DFT results

TaNF4 adsorbed on (10-11)-oriented ε-TaN terminated by nitrogen atoms
functional: rev-vdW-DF2
shortest adsorbate-to-substrate Ta–N bond distance: 2.15 Å
nearest-neighbour distance from adsorbate Ta to surface Ta: 2.99 Å
shortest adsorbate-to-substrate F–Ta bond distance: 2.06 Å
shortest adsorbate-to-substrate N–Ta bond distance: 2.01 Å
longest Ta-F bond length in the adsorbate: 2.28 Å
Ta–N bond length in the adsorbate: 1.89 Å